{"formula": "monoclinic ordered Ba0.25Sr0.5Ca0.25Se", "sg": "P2/m, #10", "case": "Sb-for-Se substitution (next to 2 Ba, 1 Ca and 3 Sr), on 1 of 16 sublattice sites", "xc": "HSE06", "remark": "doubtful", "substitution energy E_sub [eV]": 3.6}
{"formula": "triclinic ordered Sb2SSe0.5Te1.5", "sg": "P1, #1", "case": "Br-for-Se substitution, on 1 of 4 sublattice sites", "xc": "LDA", "remark": "doubtful: it includes the strain energy of another functional's geometry", "substitution energy E_sub [eV]": -0.3}